DFT results

LaAu4Al8Si in #99 / DFT (r2SCAN) / unscreened free-electron (Drude) plasma energy 4.26 eV / lowest of the three principal unscreened plasma energies 2.44 eV / lowest bulk plasmon energy 14.81 eV / solar energy absorption of an opaque layer 41 % / luminous transmittance T_lum for a 10 nm thin film 31 % / spectral extent of optical hyperbolicity 0.00 eV
Rb2CePu2S6 in #12 / hybrid DFT (HSE06) / theoretical band gap 1.1 eV
RhPd2Zn3Ga3 in #189 / DFT (r2SCAN) / B0 123 GPa
La2NiZnC in #123 / DFT (r2SCAN) / reflectance at a wavelength of 450 nm 52 % / reflectance at a wavelength of 550 nm 60 % / reflectance at a wavelength of 633 nm 56 % / reflectance at a wavelength of 650 nm 55 %
ordered TiI1.5Cl0.5 in #31 / r²SCAN+U+rVV10 / energy above the convex hull 27 meV per atom / D_calc 4.36 g/cm³ / heat of formation with spin-orbit effects included -1.194 eV per atom
Fe5O3F7 in #5 / r²SCAN+U shifted to the HSE06 gap / refractive index for 589 nm light polarised parallel to the b-axis 1.87 / n (λ = 589 nm, E at 43° to c) 1.99 / refractive index at 589 nm in a direction 43° from the a axis 2.12
Ta4NbB6 in #65 / DFT (r2SCAN) / average volume of tantalum atoms by Bader partitioning 12.8 Å³ / average volume of niobium atoms by Bader partitioning 11.4 Å³ / average volume of boron atoms by Bader partitioning 9.1 Å³
ScHfSb in I4/mmm / DFT (r2SCAN) / absorption cross section per unit volume of a small sphere in water from 400 to 700 nm 16 μm²/μm³ / absorption cross section per unit volume of a small sphere in water from 700 to 1350 nm 7.4 μm²/μm³
Y6RhBr10 in #2 / r²SCAN+rVV10 / me* at 15° from [01−1] 5.1 m0 / effective electron mass at 22° to the a direction 8.1 m0 / me* at 14° from [111] 15 m0
EuRhF6 in #2 / r²SCAN shifted to the HSE06 gap / refractive index at 589 nm in a direction 36° from the a axis 2.30 / refractive index at 589 nm for light polarized at 33° to b 2.61 / n (λ = 589 nm, E at 34° to c) 3.31
TaRuP in Pnma / DFT (r2SCAN) / elastic stiffness C44 141 GPa / elastic stiffness C55 139 GPa / elastic stiffness C66 126 GPa
antiperovskite Fe3SnN in Pm-3m / DFT (r2SCAN) / real part ε1 of the complex permittivity for 633 nm light 1.7 / imaginary part of the dielectric function at 633 nm 19